| Compound | Space group | Theory | Result |
|---|---|---|---|
| Li4RaSb2 | #166 | PBEsol | effective mass of electrons 0.33 mₑ |
| Mg2ZnIn | Cmmm | PBEsol | bulk elastic modulus 49 GPa |